Computed values

Mg2PN3 (space group Cmc21), S on N's site, site 8b at 0.14 0.2 0.55 | r²SCAN with HSE06 band edges | emission width at 300 K (hole capture at charge -1): 0.77 eV
barium tungsten oxide-II(010), top layer a half-occupied layer of O, then a half-occupied layer of O, O, O, BaW, a half-occupied layer of O and O, from the bulk band edges | r²SCAN | electron affinity: 2.70 eV
ordered Ga0.25Al0.75N (space group Pm, No. 6), O-for-N substitution, Wyckoff position 1a at (0.88, 0, 0.34), chemical potentials most favourable to the defect | r²SCAN with HSE06 band edges | formation energy with Fermi level in mid gap: 0.45 eV
CsCl-type MgAg(100), top layer a half-occupied layer of Ag, then Mg | r²SCAN | tensile surface stress averaged over directions: 0.9 N/m
Mo(Se1−xSx)2 (x = 0.375) (space group P6_3/mmc, No. 194), random alloy | HSE | calculated band gap with spin-orbit coupling: 1.42 eV | calculated least direct gap: 1.90 eV | calculated gap bowing: 0.00 eV
orthorhombic Ti3Sn(110), top layer Ti, then Sn | r²SCAN | surface energy: 1.51 J/m²
CdAlBr4 (space group P-1) | r²SCAN+rVV10 | exfoliation energy: 11.2 meV/Å² | exfoliation energy: 37 meV/atom | layer ionisation energy: 6.43 eV | layer electron affinity: 3.16 eV
Ca3MgTe4 (space group Cmmm), (241) surface, ending in Ca2Te2 (out of Ca3MgTe4) over Ca3MgTe4 and, on the other side, ending in CaMgTe2 (out of Ca3MgTe4) over Ca3MgTe4 | r²SCAN+rVV10 | mean surface energy: 0.62 J/m² | mean tensile surface stress averaged over directions: 0.5 N/m